DFT results

* ordered Hg0.75Zn0.25S in No. 121: r²SCAN lowest optical-branch frequency at the BZ center (negative for an imaginary mode) 25.43 cm⁻¹